First-principles data

Calculations on SrCuN (space group P6₃/mmc, hexagonal) with vdW-DF2 (remark: without LO-TO splitting) yield a highest zone-center phonon of 248 cm-1.
Calculations on CoCu₂ (space group Fm3̄m, cubic) with SCAN yield a calculated band gap of 0.00 eV.
With GGA-PBEsol, we obtain for HfZr₂SiO₈ (space group Amm2, orthorhombic) (constrained to the HfZr₂GeO₈ lattice) an electron effective mass of 0.73 m_e.
With GGA-PBEsol, we obtain for VMo₃P₄ (space group Pmm2, orthorhombic) (+3% [001] uniaxial strain, lateral dimensions fixed) a density of states within about 0.2 eV of the Fermi level of 0.583 states/eV per atom.
Calculations on SrCaRu2O6 (space group I-42m) with GGA-PBE yield a volume of 12.1 Å³/atom.
With r2SCAN meta-GGA, we obtain for La₂Y₂Si₃ (space group P6̄m2, hexagonal) (at 1.5 GPa) a volume of 30.8 Å³/atom.
With HSE06 hybrid DFT, we obtain for La2NiSnO6 (space group Fm-3m) (at 10 GPa) a calculated band gap of 2.60 eV.
Calculations on VSi₃C₄ (space group P3m1, trigonal) (constrained to the ZrSi₃C₄ lattice) with GGA-PBE yield a largest spin moment on one atom of 0.799 μB.
With PW91, we obtain for ordered InGa₀.₅Al₀.₅Se₃ (space group P6̄m2, hexagonal) (at 0.5 GPa) a volume of 25.2 Å³/atom.
Calculations on CoPt (space group Pm3̄m, cubic) (constrained to the CoFe lattice) with RPBE (remark: doubtful) yield an elastic constant C11 of 248.1 GPa, an elastic constant C12 of 457.2 GPa and an elastic constant C44 of 210.3 GPa.
Calculations on LaYScAlO6 (space group R3) (+1.6% biaxial strain in the (10-10) plane) with GGA-PBE (remark: doubtful) yield an electron effective mass of 4.13 m_e.
Calculations on BaPbN₂C₂S₂Cl₂ (space group Pm, monoclinic) (uniaxial [010] strain of -1.6%) with WC yield a volume of 21.3 Å³/atom.
Calculations on 1T-HfSe₂ ((0001) biaxial strain, ε = -0.5%) with vdW-DF2 yield a volume of 27.8 Å³/atom.
Calculations on HfTa₂NbC₄ (space group Cmmm, orthorhombic) (uniaxial [100] strain of +3%) with PET-OMat-S (machine-learned potential) yield an energy relative to the unstrained cell of 13.00 meV/atom and a uniaxial stress, positive in tension of 11.96 GPa.
Calculations on PbHg₂ZnTe₄ (space group Pmm2, orthorhombic) with HSE06@PBE yield a calculated band gap of 0.62 eV.
Calculations on Cd₃Se₂Te (space group P3m1, trigonal) (P3m1-type order, 33% pairs of dissimilar atoms) with r2SCAN meta-GGA yield a formation energy of -0.67 eV/atom.
Calculations on V₃Al₂N (space group P4₁32, cubic) with GGA-PBEsol yield a volume of 11.8 Å³/atom.
Calculations on TiSiO₄ (space group F222, orthorhombic) with GGA-PBEsol (remark: without LO-TO splitting) yield a highest zone-center phonon of 1105 cm-1.
Calculations on Pb4Sn3Se7 (space group R-3m) (+2% biaxial strain in the (0001) plane) with MACE-MPA-0 (machine-learned potential) yield a volume of 29.5 Å³/atom.
Calculations on TaAl (space group P4/mmm, tetragonal) with GGA-PBEsol yield a volume of 16.4 Å³/atom.
With vdW-DF-cx, we obtain for TlLiOS (space group P4/nmm, tetragonal) a calculated band gap of 0.00 eV.
Calculations on PbSnSSe (space group Pmm2) (-0.75% biaxial strain in the (001) plane) with DFT-LDA yield an energy relative to the unstrained cell of 1.020 meV/atom and a mean in-plane stress, positive in tension of -0.860 GPa.
Calculations on 15R-SiC (space group R3m, rhombohedral) with HSE03 yield a calculated band gap of 2.67 eV. In the lab, it shows a band gap of 2.99 eV (15R).
Calculations on CuPt (space group P4/mmm, tetragonal) (applied [100]–[001] shear of +1.5%) with EAM (force field) yield an energy relative to the unstrained cell of 0.799 meV/atom and a shear stress of 1.281 GPa.